Calculated properties

DFT-r2SCAN run on CoMnCr2Te6 (cobalt manganese chromium telluride) (#162) finished: formation energy from the elements = -0.36 eV atom⁻¹
r²SCAN+rVV10 run on Y2Mg3P4 (yttrium magnesium phosphide) (#164) finished: formation energy from the elements = -1.19 eV atom⁻¹
DFT-r2SCAN run on BaPd3Si5 (C2) finished: formation energy from the elements = -0.49 eV atom⁻¹
DFT-r2SCAN run on CuZn2O3 (copper zinc oxide) (#6) finished: formation energy from the elements = -1.29 eV atom⁻¹
r²SCAN+rVV10 run on Pd2HfTaSe6 (palladium hafnium tantalum selenide) (#8) finished: formation energy from the elements = -0.86 eV atom⁻¹
DFT-HSE06 run on Al2VO4 (aluminum vanadium oxide) (#74) finished: formation energy from the elements = -2.95 eV atom⁻¹
r²SCAN+U+rVV10 run on Cs2NaLuAl2V8Si14O46 (P2) finished: formation energy from the elements = -2.87 eV atom⁻¹
r²SCAN+rVV10 run on Zr3O7 (zirconium oxide) (#12) finished: formation energy from the elements = -3.36 eV atom⁻¹